Calculated properties

Calculations on Cu₃Ga₃Rh (0001) [P6₃/m, hexagonal] (8.2 Å slab) with DFT (PBEsol) yield a work function Φ of 4.70 eV.

Calculations on AsScY (100) [P4/nmm, tetragonal] (10.2 Å slab) with HSE06 hybrid DFT yield a work function Φ of 3.41 eV.

With HSE06 hybrid DFT, we obtain for AsSY (010) [Pnma, orthorhombic] (5.7 Å slab) a work function Φ of 4.80 eV.

With r2SCAN meta-GGA, we obtain for AuRu₂Ti₃ (110) [P4/mmm, tetragonal] (8.6 Å slab) a work function Φ of 4.48 eV.